First-principles data

SrTbZn₂Ga₂ (P3̄m1) was studied in PBEsol, where its density of states within about 0.2 eV of the Fermi level equals 1.365 states/eV per atom, its spin polarisation near the Fermi level equals -72.75 %, its shear modulus (Hill average) equals 40.32 GPa, its Young's modulus (Hill average) equals 97.34 GPa, its elastic constant C11 equals 142.2 GPa and its elastic constant C12 equals 21.20 GPa.
cubic Laves phase TiCr₂ (-3% biaxial strain in the (001) plane) was studied in r2SCAN, where its density of states within about 0.2 eV of the Fermi level equals 0.492 states/eV per atom, its energy relative to the unstrained cell equals 23.75 meV/atom and its mean in-plane stress, positive in tension equals -9.863 GPa.
Within mBEEF, La₃In₂Ga (P3̄m1) is found to have a density of states within about 0.2 eV of the Fermi level of 0.545 states/eV per atom.
Within HSE06, MoAlB4 (P6/mmm) (-2.4% uniaxial strain along [1-100]) is found to have a density of states within about 0.2 eV of the Fermi level of 0.247 states/eV per atom, an energy relative to the unstrained cell of 8.180 meV/atom and a uniaxial stress, positive in tension of -13.45 GPa.
CoAg₅ (Cmmm) was studied in vdW-DF2 (remark: not the ground state), where its density of states within about 0.2 eV of the Fermi level equals 0.398 states/eV per atom, its spin polarisation near the Fermi level equals -29.06 % and its largest spin moment on one atom equals 1.793 μB.
Mg₂Sc₂Au₃Zn (P4̄m2) was studied in r2SCAN+SOC, where its density of states within about 0.2 eV of the Fermi level equals 0.468 states/eV per atom.
ordered TiIn₀.₅Al₀.₅ (P4/mmm) was studied in r2SCAN, where its density of states within about 0.2 eV of the Fermi level equals 0.746 states/eV per atom, its mean Fermi velocity equals 3.389 10⁵ m/s, its Drude plasma energy (mean over directions) equals 4.148 eV, its Drude plasma energy (in the basal plane) equals 4.830 eV, its Drude plasma energy (along c) equals 2.225 eV and its resistivity times mean free path, ρλ (mean over directions) equals 11.50 10⁻¹⁶ Ω m².
Tl₂Au₂Se₃S (Amm2) (+2.4% uniaxial strain along [010], other dimensions held) was studied in revTPSS, where its density of states within about 0.2 eV of the Fermi level equals 0.052 states/eV per atom.
Within SCAN, TaW (Cmmm) is found to have a density of states within about 0.2 eV of the Fermi level of 0.679 states/eV per atom and a mean Fermi velocity of 7.101 10⁵ m/s.
Within r2SCAN, InAl₂NAs₂ (Cm) is found to have a density of states within about 0.2 eV of the Fermi level of 0.036 states/eV per atom.
Within vdW-DF2, NbZr₃C₄ (Pmmm) (on the lattice of NbTi3C4) is found to have a density of states within about 0.2 eV of the Fermi level of 0.224 states/eV per atom.
Within r2SCAN, Pt2Ge (P63/mmc) (on the lattice of Ni2Ge) is found to have a density of states within about 0.2 eV of the Fermi level of 0.345 states/eV per atom.